Simulation summary

* monoclinic HfO2 [P21/c], Ti-for-Hf substitution neighboring a C-for-O substitution, charge +1, spin 1/2, on the O site with 3 Hf at a mean 2.08 Å, about C1 symmetry, nucleus: Hf with 6 O at 2.03 to 2.24 Å and 1 C at 2.68 Å, 2.68 Å from the atom with the most spin: DFT-HSE06 (remark: hardly checked against measurements for such a metal; this charge is never the stable one; the isotropic part lacks core polarization) isotropic hyperfine coupling constant of ¹⁷⁷Hf 10.8 MHz, ¹⁷⁷Hf anisotropic hyperfine parameter b (A∥ = a + 2b) 1.73 MHz